wurtzite SiGe (P63mc), (10-10) surface, 13.5 Å film, hydrogen-capped / DFT (PBEsol) / ionization energy 4.31 eV
rhombohedral Sb$_{2}$SnTe$_{4}$ (R$\bar{3}$m), two-dimensional structure, 1 layer / DFT-LDA / ionization energy 5.16 eV
sanmartinite (zinc tungsten oxide), (001) slab, 10.0 Å film / DFT (PBEsol) / ionization energy 7.79 eV
3R-indium(II) selenide, two-dimensional structure, 2 layers / PBE+D3(BJ) / ionization energy 5.63 eV
monoclinic BiBrCdS$_{2}$(010) surface (C2/m), 4.0 Å film / HSE06@PBE / ionization energy 6.97 eV
wurtzite gallium monoarsenide(10$\bar{1}$0) surface, 3.5 Å film / DFT (PBEsol) / ionization energy 5.32 eV; vs experiment: GaAs (F-43m): ionisation energy 5.5 eV (sum of gap and electron affinity)
BrILa$_{2}$N$_{2}$, two-dimensional structure / optB86b-vdW (remark: doubtful) / ionization energy 5.30 eV
ZnBi (Pbca), (010) surface, 7.9 Å film / DFT (PBEsol) / ionization energy 4.30 eV